When Si migration along the Si²⁺–O–Si⁴⁺ path at the Si(001)/SiO₂ interface (model A, across-type path 19, Si–O–Si angle 144°) is calculated with HSE06 (CP2K, on relaxed structures, arrangements: 3), the defect formation energy E_form, taking the atom in crystalline silicon as the reference is 4.31 eV.